SrLaTiN3 (C2/c) by DFT-r2SCAN → density 5.27 g/cm³, energy above competing phases -16 meV/atom, cohesive energy 5.73 eV/atom
Cu3Ir2O24Pt3Ru4 (Cmmm) by DFT-r2SCAN (remark: the magnetic order is undecided) → magnetic moment 0.1 μB per atom
Al4La3O12Sr (P4/mmm), neutral vacancy on the O sublattice (VO) by DFT-r2SCAN → change of the net moment by a vacancy 0.00 μB
AgBa3O6Sb(10-11) (R-3c) by DFT-r2SCAN (remark: may be polar) → surface energy 1.0 J/m²
Ti2Nb3O7(PO4)3 (P2/c) by DFT-HSE06 → calculated least direct gap 3.93 eV
Pd2GaSn3 (R3m) by DFT-r2SCAN → calculated band gap 0.0 eV
Y2Mg11Si (P4/nmm) by DFT-r2SCAN → volume 23 Å³ per atom
OsRaSc2(001) (P4/nmm) by DFT-r2SCAN → work function 2.5 eV
Ni6CuGe (Fm-3m), (100) surface by DFT-r2SCAN → surface energy 2.2 J/m²
In2PdPt (Fm-3m) by r2SCAN+rVV10 → shear modulus 34 GPa, Young's modulus 95 GPa
Pd3Be2I (I4/mmm) by DFT-r2SCAN → magnetic moment 0.0 μB per atom
TiWBe2 (Fm-3m) by DFT-PBEsol → magnetic moment 0.0 μB per atom
MnPd2Zn (I4/mmm) by DFT-r2SCAN → volume 14 Å³ per atom
B4C7Re2W7 (P3m1) by DFT-r2SCAN → density 14.81 g/cm³, energy above competing phases 12 meV/atom, cohesive energy 7.70 eV/atom, states at Fermi level 0.16 per eV per atom
GeN24Sc27 (P4mm) by DFT-r2SCAN → volume 12 Å³ per atom
Al2HgMg2Se6 (C2) by DFT-r2SCAN → formation energy -1.0 eV per atom
NiOs3Si4Y2 (P-4m2) by DFT-r2SCAN → magnetic moment 0.0 μB per atom
Cu2SiF6 (I4/m) by r2SCAN+U → density 3.84 g/cm³
BPTi2(10-10) (P63/mmc) by DFT-r2SCAN → surface energy 1.9 J/m²
strontium sulfate (I41/a) by DFT-HSE06 → formation energy -2.3 eV per atom; vs experiment: SrSO4 (Pnma): formation enthalpy = -345 kcal/mol, or -2.49 eV/atom (298 K)
ilmenite-type magnesium metastannate (R-3) by DFT-r2SCAN → bulk modulus 160 GPa
Ca8(HTe)(OH)15 (Cm) by r2SCAN+rVV10 → shear modulus 13 GPa, Young's modulus 33 GPa
CoLuSi(101) (Pnma) by RPBE (remark: on (101), next to Co and Lu) → barrier to splitting gaseous N2 in RPBE 0.16 eV
N18Na3Ti14(0001) (P-31m) by DFT-r2SCAN → adsorption energy of H2O by r2SCAN -0.99 eV
Ba3NaS4SiSr (I-4) by DFT-r2SCAN → formation energy -1.9 eV per atom
La2MgO4 (Cmce) by DFT-r2SCAN → density 6.32 g/cm³, energy above competing phases 35 meV/atom, cohesive energy 6.44 eV/atom
PdSnTi2 (Fm-3m) by DFT-PBEsol → formation energy -0.4 eV per atom
AlGaGe5O13 (P-1), interstitial H atom (H(i)) by a hydrogen-like model (on r2SCAN+rVV10's band mass) (remark: a hydrogen-like estimate) → interstitial hydrogen's donor level below the conduction-band bottom, by DD-RSH-CAM 0.03 eV, defect's deepest level by DD-RSH-CAM, from the nearer band edge 0.03 eV
PbSnTe3 (Pnma) by r2SCAN+rVV10 → magnetic moment 0.0 μB per atom
CuEr4Na3O32Pd24 (Imm2) by DFT-PBEsol → formation energy -1.1 eV per atom
Ho2CrO6 (C2/c) by DFT-r2SCAN → shear modulus 36 GPa, Young's modulus 99 GPa
MoS4Ta2Te2 (R-3m) by r2SCAN+rVV10 (remark: the magnetic order is undecided) → largest atomic moment 0.29 μB, magnetisation 0.08 T, size of the spin polarisation at Fermi level 44 %, lead of parallel spins over the best other order 0.0 meV per magnetic atom